DFT results

| Formula | Case | Theory | Remark | Length of the new Ge-I bond in the product [Å] |
|---|---|---|---|---|
| Ge(100)-(2×1):H with one H per dimer atom | etch step (*Ge)GeI3 → *GeI + GeI2(g) (GeI2 leaving; once the site has reacted with 2 HI), 1.28 nm² slab model | r²SCAN+rVV10 | may include the relief of strain in an etched pit | 2.63 |